First-principles data

Q: What does PBEsol give for orthorhombic CaTiO3 (+0.5% [001] uniaxial strain)?
A: The first-shell Ca bond distance (max.) is 2.661 Å and the mean lateral strain ε_lat is -0.138 %.

Q: What does LDA give for CaCeCuO4 [Aem2, orthorhombic]?
A: The first-shell Ca bond distance (max.) is 2.646 Å.

Q: What does PBE give for CaSn [Cmcm, orthorhombic] (+1% [001] uniaxial strain)?
A: The first-shell Ca bond distance (max.) is 3.807 Å and the mean lateral strain ε_lat is -0.247 %.

Q: What does PBEsol give for anhydrite (CaSO4) (biaxially strained by -0.8% in the (001) plane)?
A: The first-shell Ca bond distance (max.) is 2.506 Å and the strain along the (001) plane normal is 0.262 %.

Q: What does PBE give for sibirskite (CaHBO3) (biaxially strained by -1% in the (001) plane)?
A: The first-shell Ca bond distance (max.) is 2.416 Å and the strain along the (001) plane normal is 1.217 %.

Task: estimate the PBEsol result for CaMgSi [Pnma] (-1.5% biaxial strain in the (001) plane).
Answer: first-shell Ca bond distance (max.) 3.413 Å and strain along the (001) plane normal 0.975 %

Q: What does PBE give for CaCO3 [Pnma, orthorhombic] (-2% [001] uniaxial strain)?
A: The first-shell Ca bond distance (max.) is 2.399 Å and the mean lateral strain ε_lat is 0.735 %.

Q: What does PBEsol give for Ca2In [Pnma] (-1% biaxial strain in the (001) plane)?
A: The first-shell Ca bond distance (max.) is 3.842 Å and the strain along the (001) plane normal is 0.598 %.

Task: estimate the PBEsol result for CaAgZn [C2/m, monoclinic] (biaxially strained by +0.75% in the (001) plane).
Answer: first-shell Ca bond distance (max.) 3.832 Å and strain along the (001) plane normal -0.762 %

Q: What does PBEsol give for clinopyroxene CaCoSi2O6 (-2% [010] uniaxial strain)?
A: The first-shell Ca bond distance (max.) is 2.647 Å and the mean lateral strain ε_lat is 0.536 %.

Q: What does PBE give for CaIrO3 [Cmcm, orthorhombic] (biaxially strained by -0.5% in the (001) plane)?
A: The first-shell Ca bond distance (max.) is 2.535 Å and the strain along the (001) plane normal is 0.289 %.

Q: What does PBE+D3(BJ) give for CaCdBr4 [P2/m, monoclinic] (-3% [001] uniaxial strain)?
A: The first-shell Ca bond distance (max.) is 2.877 Å and the mean lateral strain ε_lat is 0.918 %.

Q: What does PBEsol give for collinsite (Ca2MgH4P2O10) (biaxially strained by -2% in the (001) plane)?
A: The first-shell Ca bond distance (max.) is 2.698 Å and the strain along the (001) plane normal is 1.354 %.